Computed values

| formula | space group | functional | remark | result |
|---|---|---|---|---|
| ScMg$_4$Zn$_7$ | P3m1 | r²SCAN | - | number of electrons in occupied 3d states per Sc atom 2.3; scandium 3d band centre (filled states only, Fermi level at zero) -1.69 eV; number of electrons in occupied 3d states per Zn atom 10; zinc 3d band centre (filled states only, Fermi level at zero) -7.76 eV |
| MgSO$_3$·6H$_2$O | R3 | r²SCAN+rVV10 | - | electron effective mass m* 0.91 m₀ |
| C12H8MnN4S2 | C2/c | r²SCAN+rVV10 | - | shortest C–H bond length 1.08 Å; shortest C–N bond length 1.18 Å; shortest C–S bond length 1.62 Å; shortest Mn–N bond length 2.08 Å |
| BaCdO2 | Pnma | r²SCAN | - | shear modulus 40.2 GPa; Young's modulus E 105 GPa; Poisson's ratio (μ) 0.31; ρ 6.91 g/cm3; K 93.3 GPa; A^U 0.12 |
| strontium selenate | Cmcm | HSE06 | - | calculated minimum direct energy gap 6.33 eV; calculated band gap with SOC 5.98 eV |
| TiNb$_2$Te$_6$ | C2/m | HSE06 | - | calculated energy band gap 0.00 eV |
| Na$_3$AcO$_3$ | Pm$\bar{3}$m | r²SCAN | - | average Bader charge of Na 0.84 e; average Bader charge of Ac 2.16 e; average Bader charge of O -1.56 e |
| germanium dibromide | Cmce | r²SCAN+rVV10 | - | average Bader charge of Ge 0.99 e; average Bader charge of Br -0.50 e |
| Cm2O3 | P-3m1 | r²SCAN | - | V/N 15.0 Å^3/atom |
| Y3Ni19B10 | C2/m | r²SCAN | - | plasma frequency ω$_p$ 2.04 eV; root mean square (RMS) electron velocity on the Fermi surface 1.78 ×10⁵ m/s; ρλ 22.6 ×10⁻¹⁶ Ω m²; lowest free-carrier plasma energy 1.85 eV; highest plasma frequency ω$_p$ in any direction 2.18 eV; best-axis ρλ 20.3 ×10⁻¹⁶ Ω m² |
| Ag3Cd2RuO6 | C2/m | r²SCAN | - | shortest Ru–O bond length 1.96 Å; shortest Ag–O bond length 2.07 Å; shortest Cd–O bond length 2.30 Å |
| BaMgGa$_2$Al | I$\bar{4}$m2 | r²SCAN | metallic, and in good metals electrons carry most of the heat | B/G 1.26; longitudinal elastic wave velocity (v$_l$) 4.73 km s⁻¹; shear-wave speed c$_s$ 2.93 km s⁻¹; average sound speed v$_{avg}$ 3.23 km s⁻¹; Θ$_D$ 334 K; minimal lattice thermal conductivity (k$_{min}$) 0.71 W/(m·K) |